Simulation summary

At the HSE06-D3(BJ)//r²SCAN+rVV10 level, the reaction O-SiH2(NHtBu)* + NH3 → O-SiH(NH2)(NHtBu)* + H2 (co-reactant's ligand exchange; following O-H* + SiH2(NHtBu)2 → O-SiH2(NHtBu)* + tBuNH2; the grafted Si is bonded to one O of the surface) on (101)-oriented alpha-cristobalite SiO₂ with a silanol number of 4.9 OH/nm2 (all single silanols) (calculated in a cell of 1.63 square nanometers) shows a calculated gap of the thin slab with its surface states (before the step) of 6.10 eV, a highest occupied level of the slab (before the step, relative to vacuum) of -7.13 eV, a lowest unoccupied level of the slab (before the step, relative to vacuum) of -1.03 eV and a calculated gap of the thin slab with its surface states (at the transition state) of 6.10 eV.
According to RPBE ΔSCF on r²SCAN+rVV10 geometries, a surface Ru atom (bonded to H, 6 Al and 4 Ru, and to C of the adsorbate; 0.1 Å above the adsorbate-free surface's top heavy atom) beside intact adsorbed CoCp2 on bare RuAl (110) substrate (surface concentration Γ = 1.00 nm⁻²) (remark: its lab check passed, but had no case like this; partly dissociated, with a bond stretched by over 18%; may be in another magnetic state; at best metastable, as a reacted form is lower) has a core-level Ru 3d5/2 binding-energy shift (relative to the substrate's own line) of 0.20 eV.
According to DFT-PBEsol, monoclinic (P21/c) HfO2 with La on 12.5% of the cation sites and compensating vacancies on 3.12% of the O sites, with the dopants filling adjacent cation planes in turn, normal to the polar phase's b axis (stress-free, Hf28La4O62 cell) has a mean static permittivity (at fixed strain) of 20.3, a lowest principal static permittivity (at fixed strain) of 17.7, a middle principal static permittivity (at fixed strain) of 20.8 and a highest principal static permittivity (at fixed strain) of 22.4.
According to PBEsol ΔSCF on r²SCAN+rVV10 geometries, an O atom (bonded to C, and to 2 W of the surface) of intact adsorbed CF3COOH on uncovered (110) face of tungsten (surface concentration Γ = 0.88 nm⁻²) (remark: its lab check passed, but had no case like this) has a core-level O 1s binding energy (from the Fermi level, calibrated to one measured line) of 531.93 eV.
At the RPBE//rev-vdW-DF2 level, CH3 adsorbed on Al-terminated θ-CuAl2(001) precovered with 6.8 I per nm² (1.46 nm² cell) (remark: the same calculation in rev-vdW-DF2 missed its lab check on clean surfaces; the surface itself rearranges) shows an adsorption energy (negative if bound) of -0.68 eV and a change in adsorption energy from the clean surface (positive if weaker) of 1.27 eV.
According to HSE06 on r²SCAN+rVV10 geometries, AlN (wurtzite), Ga content 12.5% and Y content 12.5% of cation sites (zero stress, single Al₃₆Ga₆Y₆N₄₈ SQS, homogeneous polarization switching via the nonpolar h-BN-like phase) has a calculated band gap (at the transition state) of 3.59 eV.
According to HSE06 on r²SCAN geometries, an O atom (bonded to 3 In and 1 Zn; 3.39 Å from the defect) at an O vacancy holding one H (charge -1; as H on metal; the missing O was bonded to 1 In, 1 Ga and 2 Zn; nearest metals Ga at 1.5 Å, Zn at 1.9 Å, In at 2.0 Å, Zn at 2.7 Å and Zn at 2.8 Å) in a-In–Ga–Zn–O with cation ratio In:Ga:Zn = 5:1:6 (remark: such values missed their lab check; a learned potential made the glass; it may ionize in a larger cell; metals trap two of the electrons, and in HSE06 such forms are almost never as stable as charge +1) has a quadrupole coupling C_Q of ¹⁷O of 2.55 MHz.
According to harmonic transition-state theory on r²SCAN+rVV10//rev-vdW-DF2, the reaction Ni(dmap)2* → Ni(CH3N(CH3)CHCH(CH3)O)(dmap)* + H* on Ni/Si-terminated NiSi(111) precovered with 3.9 CH3 per nm² (1.54 nm² cell, dmap: 1-dimethylamino-2-propoxide) (remark: the same calculation in rev-vdW-DF2 missed its lab check on clean surfaces' barriers; a bond is so stretched that an adsorbate may be little more than its pieces; the layer rearranges into a higher form than its reference, and a lower one may exist; may be too fast, as any rise to the separated fragments isn't counted) has a log10 of the forward rate constant in s⁻¹ (200 °C) of -6.7, a log10 of the forward rate constant in s⁻¹ (300 °C) of -3.2 and a log10 of the forward rate constant in s⁻¹ (400 °C) of -0.6.
According to rev-vdW-DF2, the dissociation of adsorbed Co(CH₂CHCH₂) into adsorbed Co(CH₂CHCH) and H on the Co/Si-terminated CoSi₂(110) surface (remark: this method puts whole depositions too far uphill) has a reaction energy (each species adsorbed separately) of 0.14 eV.
According to PBEsol on HSE06 geometries, the complex formed by a substitutional La impurity at the Hf site and a substitutional F impurity at the O site (La_Hf–F_O) in HfZrO₄ in Pc, monoclinic (polar orthorhombic phase, Hf and Zr in alternate (001) planes, charge -1, spin 1/2, on the O site with 1 Hf and 2 Zr at a mean 2.11 Å, about C1 symmetry, nucleus: Zr with 7 O at 2.07 to 2.21 Å, 3.31 Å from the atom with the most spin) (remark: hardly checked against measurements for such a metal; much of the isotropic part may be the PAW potential's error; the isotropic part is numerically unsure by about 3 MHz; the orbital term is left out, and may be large; the isotropic part lacks core polarization) has an isotropic ⁹¹Zr hyperfine coupling a of 18.0 MHz.
According to DFT-HSE06, polar orthorhombic (Pca21) ZrO₂ with Si on 3.12% of the cation sites and Sn on 3.12% of the cation sites (fully relaxed, single Zr₃₀SiSnO₆₄ SQS) (remark: not checked against measurements) has a calculated band gap (counting any defect levels) of 5.50 eV.
At the r²SCAN+rVV10 level, the reaction Al-O + H2 → Al-H + H-O of one molecule with one Al-O bond in LaAlO₃ (amorphous) (one typical bond, r(Al–O) = 1.81 Å, CN(attacked Al) = 5 O, CN(leaving O) = 2 Al + 1 La, θ at O = 114°, 125° relative to the bond) (remark: a learned potential made the glass; other bonds change too) shows a zero-point correction to the energy of the molecule beside the bond before it reacts (relative to the free gas and the empty glass) of 0.22 eV.
At the DFT-HSE06 level, Nb on Zr's site next to Si on Zr's site in monoclinic ZrO2 in P21/c (in its lowest form at each charge) (remark: the supercell may bias an open shell's anisotropy; not checked against measurements) shows a lowest principal value of the elastic dipole (positive if it expands the crystal) (charge -1, Fermi level at the valence band top) of -15.7 eV, a middle principal value of the elastic dipole (positive if it expands the crystal) (charge -1, Fermi level at the valence band top) of 3.1 eV and a highest principal value of the elastic dipole (positive if it expands the crystal) (charge -1, Fermi level at the valence band top) of 8.3 eV.
According to optB86b-vdW on r²SCAN geometries, a substitutional K impurity at the Zr site (K_Zr) in ZrN in Fm3̄m, cubic (remark: not checked against measurements) has a solution energy (against bulk K and bulk Zr) of 4.42 eV.
According to RPBE//r²SCAN+rVV10, the reaction Si-H* + BCl3 → Si-Cl* + BHCl2 (ligand's swap with surface hydrogen) on Si(100)-(2×1):H (one H per dimer atom) (calculated in a cell of 1.18 square nanometers) (remark: not checked against measurements) has an adsorption energy before reaction (negative if bound) of 0.21 eV, a reaction energy (from the separated reactants to the separated products) of -0.14 eV, a reaction energy (from the separated reactants to the adsorbed products, before desorption) of 0.51 eV and a desorption energy of the gaseous product of -0.64 eV.
According to PBEsol on HSE06 geometries, the complex formed by a substitutional N impurity at the O site and a substitutional In impurity at the Hf site (N_O–In_Hf) in baddeleyite-type HfO₂ (charge -1, spin 1/2, on the O site with 3 Hf at a mean 2.08 Å, about C1 symmetry, nucleus: O with 3 Hf at 2.04 to 2.14 Å, 2.81 Å from the atom with the most spin) (remark: this charge is never the stable one) has an isotropic ¹⁷O hyperfine coupling a of -7.05 MHz, an axial ¹⁷O hyperfine coupling b (A∥ = a + 2b) of -6.77 MHz, a quadrupole coupling eQVzz/h of ¹⁷O of -0.64 MHz and a net spin on the atom (in its Voronoi cell) of 0.043 electrons.